Computed values

Compound, Space group, System, Method, Remark, Result
Ta-doped rutile GeO2 (P42/mnm) with 4.17% of the Ge sites substituted (1.5×10²¹ cm⁻³), -, "periodic array of neutral dopants, at the undoped r2SCAN lattice, no spin-orbit coupling", HSE06 on r²SCAN geometries, not checked against measurements, share of the conduction band edge on Ta 1.0 %; spin splitting of the conduction band edge (minority minus majority) 0.005 eV
boron nitride, F-43m, "vacancy–oxygen defect pair (V_B–O_N), charge -1, spin 1/2, about Cs symmetry, nucleus: N with 3 B at 1.51 to 1.52 Å, with the most spin", r²SCAN on HSE06 geometries, -, quadrupole coupling eQVzz/h of ¹⁴N 1.72 MHz; net spin on the atom (in its Voronoi cell) 0.567 electrons
bulk ZnTe (F-43m) in which 3.12% of the zinc sites are occupied by gallium (impurity density 5.6×10²⁰ cm⁻³), -, "periodic array of neutral dopants, at the undoped r2SCAN+rVV10 lattice, no spin-orbit coupling", TASK on r²SCAN geometries, not checked against measurements, calculated mean energy of the minority-spin Ga s level in the gap (above the valence band edge) 2.45 eV; calculated bottom of the minority-spin Ga s level in the gap (above the valence band edge) 2.15 eV; calculated top of the minority-spin Ga s level in the gap (above the valence band edge) 2.54 eV; filling of the minority-spin Ga s level in the gap 0.0 %; share on Ga of the minority-spin Ga s level in the gap 34 %
α-cristobalite SiO2(101) with 4.9 single silanols per nm², -, "C atom (in a molecule with no bond to the surface; bonded to 3 H and C; one of 2 alike) of intact adsorbed SiH3(NEt2), coverage 0.61 per nm²", r²SCAN ΔSCF on r²SCAN+rVV10 geometries, "its lab check passed, but had no case like this", "core-level C 1s binding energy (from the vacuum level of the adsorbate-free surface, calibrated to one measured line) 290.38 eV"
a free-standing (100) film of 8 cation layers cut from anatase (I41/amd) TiO2, -, "2×1 cell, with 2 × (O replaced by 2 Cl) on each face per 72 Å² cell", PBEsol on r²SCAN+rVV10 geometries, not checked against measurements, "surface energy (mean of both faces, relative to the crystal and free HCl and H2O at 0 K) 0.2 J/m²; energy change from the bare film (per O replaced by 2 Cl, taking up HCl and giving off H2O, negative if favorable) -1.007 eV; magnitude of the difference between its faces' vacuum levels 0.00 eV"
addition reaction MoO2Br2 + HCOOH → MoO(HCOO)(OH)Br2 in the gas phase, -, -, r²SCAN-D4//ωB97X-D3(BJ), not checked against measurements, reaction enthalpy at 298 K -7.8 kJ/mol
N2H4* dissociation to 2 NH2* on the Mo(321) surface covered with 9.0 CO per nm², -, 1.11 nm² cell, rev-vdW-DF2, this method missed its lab check on clean surfaces' barriers; the layer has a lower arrangement that the search missed; counts from the reactant's rearranged layer; the search may have missed a lower arrangement of the layer; any barrier to entering the layer is left out, energy of the transition state relative to the gas-phase reactant -1.92 eV
bare Pt(111), -, "Ga atom (in C2H5Ga; bonded to C, and to 3 Pt of the surface) of reacted GaEt3 (split into C2H5Ga (on Pt) and 2 × C2H5 (on Pt)), coverage 0.94 per nm²", PBEsol ΔSCF on r²SCAN+rVV10 geometries, "its lab check passed, but had no case like this; its calibration, in a metal, may not carry over; other products may be lower", "core-level Ga 2p3/2 binding energy (from the Fermi level, calibrated to one measured line) 1116.19 eV"
beta-gallia, -, "gallium-site antimony (Sb_Ga), on the Ga site with 6 O neighbours at a mean 2.00 Å, net spin 1 μB at charge +1 and 0 μB at charge 0", HSE06, one charge is never the lowest (negative U); the host also self-traps holes; such values missed their lab check, emission width at 0 K (hole capture at charge 0) 0.57 eV
gaseous Al(nPr)Cl2, -, name: dichloro(propyl)aluminium, G0W0@ωB97X-D3(BJ)//ωB97X-D3(BJ), not checked against measurements, "binding energy of occupied level 14 (counted from the highest, with levels of like energy grouped) 19.8 eV; binding energy of occupied level 15 (counted from the highest, with levels of like energy grouped) 22.4 eV; binding energy of occupied level 16 (counted from the highest, with levels of like energy grouped) 25.0 eV; binding energy of occupied level 17 (counted from the highest, with levels of like energy grouped) 25.2 eV"
an O vacancy with added H near the interface of orthorhombic Hf0.5Zr0.5O2(100) on amorphous SiO2, -, 0.3 Å into the orthorhombic Hf0.5Zr0.5O2 from interface 2, HISS, one site in one model; the defect moves or rebonds away from this site; the passivant doesn't stay bonded at the defect; a nearby site is lower; a lower state of another sort isn't counted; includes a wider rearrangement of the stack; its depth differs with its charge; not checked against measurements, passivation reaction energy (negative if exothermic) exchanging atoms with H2 molecules (Fermi level at mid-gap of orthorhombic Hf0.5Zr0.5O2) 0.09 eV
diamond cubic Si, Fd-3m, "Au on Si's site next to interstitial Li, charge -1, spin 1/2, about C1 symmetry, nucleus: Au with 4 Si at 2.35 to 2.44 Å and 1 Li at 2.44 Å, part of the defect, 2.44 Å from the atom with the most spin", PBEsol on HSE06 geometries, "transition-metal guests' couplings missed their lab check; the orbital term is left out, and may be large", isotropic ¹⁹⁷Au hyperfine coupling a -3.95 MHz; axial ¹⁹⁷Au hyperfine coupling b (A∥ = a + 2b) 14.3 MHz
(2×1)-reconstructed Si0.5Ge0.5(100) surface with each dimer atom terminated by one chlorine atom, -, "etch step (*Ge)2SiCl2 + Cl2(g) → (*Ge)SiCl3 + *GeCl (Cl2 breaking the Si-Ge back bond; once the site has reacted with 1 Cl2), at the Si that starts bonded to Cl at 2.03, Cl at 2.09, Ge at 2.37 and Ge at 2.43 Å, whose 2.43 Å bond breaks, 1.22 nm² cell", transition-state theory on r²SCAN+rVV10, this method missed its lab check on barriers; a lower path may exist; includes the strain of a crowded layer; one random arrangement of the alloy, "log10 of the rate of crossing the barrier in s⁻¹ (from the gas at 1 Torr, per free site, 25 °C) -3.1; log10 of the rate of crossing the barrier in s⁻¹ (from the gas at 1 Torr, per free site, 250 °C) -0.8; log10 of the rate of crossing the barrier in s⁻¹ (from the gas at 1 Torr, per free site, 600 °C) 0.5; log10 of the rate constant of crossing the barrier in s⁻¹ (from the adsorbed state, 25 °C) 3.4; log10 of the rate constant of crossing the barrier in s⁻¹ (from the adsorbed state, 250 °C) 7.0"
gaseous Y(OEt)3, -, name: triethoxoyttrium, ωB97M-V without VV10//ωB97X-D3(BJ), -, dipole moment 0.08 D
copper, Fm-3m, "substitutional Ag-S pair (both on Cu sites), 108-site supercell, 3.59 Å apart, on lattice sites 3.57 Å apart, sharing 4 host neighbours", PBEsol on rescaled r²SCAN geometries, the same calculation in r2SCAN missed its lab check on indium's pairs in Cu and Ag, binding energy (positive if they attract) 0.017 eV
4H-SiC (11-20) surface with the remaining sites H-covered, -, "reaction H(g) + CH3* → CH4(g) (abstraction by a radical) at a surface Si atom, a neighbouring C bears H, 1.07 nm² cell", r²SCAN+rVV10, -, H-C distance at the transition state (a bond that the reaction forms) 1.51 Å; Si-C distance at the transition state (a bond that the reaction breaks) 2.16 Å; lower bound on the transition state's imaginary frequency 1234 cm-1
a shorted capacitor of polar (Pca21) ZrO2 (001) between Ti-ended TiN(111) electrodes, -, "8 cation planes thick, rock-salt TiN strained to fit the film, abrupt single-domain model, polarization counted from cubic fluorite, with 1/2 O removed and 1/2 N added for each outermost cation at its top interface, polarized toward the top interface", PBEsol on r²SCAN+rVV10 geometries, not checked against measurements; includes any change in the interface's reconstruction, "energy change from the stoichiometric interface (relative to O2 and N2 at 0 K, uncorrected) 1.64 eV per O replaced"
HfO2, Pca21, "Sc on Hf's site next to Zr on Hf's site, charge 0, spin 1/2, about C1 symmetry, nucleus: Zr with 7 O at 2.02 to 2.29 Å, part of the defect, 3.73 Å from the atom with the most spin", PBEsol on HSE06 geometries, the electron may be partly the host's own; the isotropic part lacks core polarization, axial ⁹¹Zr hyperfine coupling b (A∥ = a + 2b) -0.06 MHz
rutile-type TiO2–SnO2 superlattice with (101) interfaces, -, "3 and 1 cation planes in turn, stress-free, space group P21/c, the ideal rutile cell's axes, single domain at 0 K and fixed strain", LDA, the same calculation in r2SCAN+rVV10 missed its lab check; the rutile cell can't hold a distortion that may lower it; functionals disagree on whether it's polar; undoped rutile TiO2 comes out much too soft, permittivity between fields of ±1 MV/cm (normal to the layers) 42.1; polarization induced by 1 MV/cm (normal to the layers) 3.64 μC/cm²; energy density stored at 1 MV/cm (normal to the layers) 1.82 J/cm³
elementary step (CH3)3CNH2* → CH3C(CH2)(CH3)NH2* + H* on F-covered Ru(0001) with 11.8 preadsorbed F atoms per nm², -, 1.02 nm² cell, r²SCAN+rVV10//rev-vdW-DF2, "the same calculation in rev-vdW-DF2 missed its lab check on clean surfaces' barriers; the barrier may be too high, as the path starts above the reactants' lowest state; any barrier to entering the layer is left out", energy of the transition state relative to the gas-phase reactant -0.80 eV
tungstic oxide, P21/c, platinum at an interstitial site (Pt_i), DD-RSH-CAM, "a lower state may be missing; spin-orbit coupling matters here, and is left out; less sure for a partly filled d or f shell; this method missed its lab check", transition level above valence band (+4/+2) 2.16 eV; transition level below conduction band (+4/+2) 1.70 eV
reaction Ru(cyclo[CCHCHCHCH])* → Ru* + cyclo[CCHCHCHCH]* on Ru/Si-terminated CsCl-type RuSi(110) precovered with 14.4 Si per nm², -, 0.97 nm² cell, RPBE//rev-vdW-DF2, "the surface itself rearranges; the layer rearranges into a higher form than its reference, and a lower one may exist; an adsorbed state may be short-lived; only an estimate, as no saddle converged", activation barrier from the adsorbed reactant 1.97 eV
reaction of OH⁻ with Ge(OGeH3)2(GeH3)-GeH3 in water breaking the Ge-Ge bond (cluster model of Ge under native GeOx), -, "3 further explicit waters, etchant at 1 mol/L, associative path", r²SCAN-D4/SMD//B3LYP-D4, this method missed its lab check; the change with temperature is unreliable; ωB97M-V's barriers for Ge and SiGe are far above those from measured etch rates, "log10 of the Eyring rate per bond in s⁻¹ (80 °C, 1 mol/L of etchant) 2.8"
"amorphous multicomponent oxide with In, Ga and Zn cations in a mole ratio of 5:1:3", -, "Zn atom (bonded to 4 O; 3.51 Å from the defect) at an O vacancy with one H 2.5 Å away (charge -1; as H on metal; the missing O was bonded to 2 In, 1 Ga and 1 Zn; the metals nearest to the vacant site are In at 1.8 Å, In at 1.9 Å, In at 2.7 Å, In at 3.3 Å and Ga at 3.6 Å)", LAK on r²SCAN geometries, "such values missed their lab check; a learned potential made the glass; it may ionize in a larger cell; metals trap two of the electrons, and in HSE06 such forms are almost never as stable as charge +1", quadrupole coupling C_Q of ⁶⁷Zn 11.9 MHz